Task: estimate the r2SCAN+rVV10, from the Fermi surface result for gallium zirconium selenide (GaZr$_4$Se$_8$) in R$\bar{3}$m.
Answer: average Drude plasma frequency 2.11 eV

Q: What does r2SCAN, from the Fermi surface give for the La-Rh-Al compound LaRhAl$_6$ in P4/mmm?
A: The average Drude plasma frequency is 4.52 eV.

Task: estimate the r2SCAN, from the Fermi surface result for Ru3Os in P63/mmc.
Answer: average Drude plasma frequency 7.30 eV

Q: What does r2SCAN, from the Fermi surface give for Ruddlesden-Popper CoSr$_2$O$_4$?
A: The average Drude plasma frequency is 2.81 eV.